DFT results

CrNb2ZrC4 in R3m
functional: r²SCAN
average DOS within approximately ±0.2 eV of the Fermi level: 0.270 states/eV per atom
spin polarisation of the electronic states near the Fermi level: 10.71 %
highest spin moment of any atom: 2.481 μ_B

platinum monoboride in I41/amd
functional: PBEsol
ΔHf: 0.10 eV atom⁻¹

NbMnIn in P63/mmc
functional: rMGGAC
remark: doubtful
spin polarisation of the electronic states near the Fermi level: 6.47 %

AuCaSb in P63mc, (10-10) in-plane biaxial strain of +0.8%
functional: r2SCAN-L
remark: doubtful: the average over energy may be far from the value at the Fermi level itself, and can even change the other way
average DOS within approximately ±0.2 eV of the Fermi level: 0.036 states/eV per atom

ordered In0.8Al0.2N in Cm, (001) in-plane biaxial strain of -1%
functional: PBEsol
atomic volume: 14.2 Å3/atom

ZrHf3N4O2 in Amm2
functional: r²SCAN
atomic volume: 17.3 Å3/atom

Rb3KMg2Pb2 in Pm
functional: PET-OMAD-S (machine-learned potential)
minimum optical phonon frequency ω_min at the Γ point (imaginary modes negative): 34.55 cm⁻¹

anhydrous phase B (Mg14Si5O24)
functional: HSE06
distance from Mg to its farthest first-shell neighbor: 2.221 angstrom